Computed values

compound; symmetry; system; functional; result; experiment
MnGaGe; P4/nmm, tetragonal; -; DFT (PBEsol); "N(E) within ~0.4 eV of EF 0.597 states/eV per atom; spin polarisation near the Fermi level -38.49 %; highest spin moment of any atom 1.781 μB"; ordered moment 1.66 μB (Cu2Sb type, for Mn, M(I) site)
TiPd6Bi; P4/mmm, tetragonal; -; rev-vdW-DF2; N(E) within ~0.4 eV of EF 0.544 states/eV per atom; -
Fe4CoNiSn6; Immm; -; DFT (PBEsol); "N(E) within ~0.4 eV of EF 0.769 states/eV per atom; spin polarisation near the Fermi level -32.69 %; GH 70.74 GPa; isotropic Young's modulus in the Voigt–Reuss–Hill (VRH) scheme 180.6 GPa; maximum zone-centre vibrational frequency of the computational cell 272.0 cm⁻¹; highest spin moment of any atom 1.393 μB"; -
Pt2In3; P-3m1, trigonal; Ir replacing Pt (Ir_Pt), on 1 of 12 sublattice sites; DFT (PBEsol); N(E) within ~0.4 eV of EF 0.250 states/eV per atom; -